[SevenNet-l3i5 (machine-learned potential)] (100)-oriented Hf₄CN surface (Cmmm, no. 65), 3.8 Å thick: surface energy per unit area = 1.66 J/m²
[PBEsol] (010)-oriented SnSi₂CGe₂ surface (Imm2, no. 44), 7.7 Å thick: surface energy per unit area = 1.04 J/m²
[PBEsol] (111)-oriented vacancy-ordered double perovskite cesium tellurium chloride surface, 18.1 Å thick: surface energy per unit area = 0.06 J/m²
[SevenNet-0 (machine-learned potential)] ScBN2 (C2/m), (001) surface, 9.8 Å film: surface energy per unit area = 0.74 J/m²
[PET-OMAD-S (machine-learned potential)] (112̄0)-oriented In₂SiS surface (R3m, no. 160), 6.4 Å thick: surface energy per unit area = 0.47 J/m²
[PBE] (100)-oriented Ga₃Al₂P₄As surface (Imm2, no. 44), 3.9 Å thick: surface energy per unit area = 0.60 J/m²
[EAM (force field)] (010)-oriented CoFe surface (P2₁/m, no. 11), 4.0 Å thick: surface energy per unit area = 1.79 J/m²
[LDA] (110)-oriented CoNiGeSi surface (Pmc2₁, no. 26), 8.4 Å thick (remark: doubtful: it includes the strain energy of another functional's geometry): surface energy per unit area = 1.93 J/m²
[PBEsol] (100)-oriented In₂GaAs₃ surface (I4̄m2, no. 119), 4.2 Å thick: surface energy per unit area = 0.48 J/m²
[PBE] (111)-oriented L12 scandium trialuminide surface (Pm3̄m, no. 221), 11.8 Å thick (remark: doubtful: it includes the strain energy of another functional's geometry): surface energy per unit area = 1.26 J/m²
[r²SCAN] (0001)-oriented WRh₃ surface (P6₃/mmc, no. 194), 10.8 Å thick (remark: doubtful: it includes the strain energy of another functional's geometry): surface energy per unit area = 2.51 J/m²
[PW91] (110)-oriented MoCrAl surface (I4mm, no. 107), 4.4 Å thick (remark: doubtful: it includes the strain energy of another functional's geometry): surface energy per unit area = 2.17 J/m²